Compound & Case & Theory & Mn-F distance (center to ligand) [Å] & Smallest F-Mn-F angle [degrees] & Largest F-Mn-F angle [degrees] \\
\hline
gaseous MnF4⁺ & triplet, cation of: manganese tetrafluoride & ωB97X-D3(BJ) & 1.624 & 109 & 110 \\